{"compound": "reaction RhCp(CO)* → Rh(Cp)* + CO* on Rh(100)", "method": "harmonic transition-state theory on rev-vdW-DF2", "remark": "this method missed its lab check on barriers; a ligand is bound by another atom than usual; an adsorbate's ring lies on the surface, and has nearly left its metal", "log10 kf(200 °C) in s⁻¹": 11.9, "log10 kf(300 °C) in s⁻¹": 12.1, "log10 kf(400 °C) in s⁻¹": 12.2}